DFT-LDA run on intermetallic V8Rh (I4/mmm, no. 139), uniaxial [001] strain of +2.4% finished: mean density of states in a window of roughly ±0.2 eV centred on EF = 1.103 states/eV per atom
SCAN+rVV10 run on Pt2CuIn (I4/mmm) finished: mean density of states in a window of roughly ±0.2 eV centred on EF = 0.263 states/eV per atom, average Fermi velocity = 10.31 10⁵ m/s
r2SCAN meta-GGA run on intermetallic Ta2V3 (Fmmm, no. 69), at a pressure of 12 GPa finished: mean density of states in a window of roughly ±0.2 eV centred on EF = 1.217 states/eV per atom
HSE12s run on Hf2NbSe2Te4 (P3m1, no. 156), uniaxial [11-20] strain of +1.5% finished: mean density of states in a window of roughly ±0.2 eV centred on EF = 0.322 states/eV per atom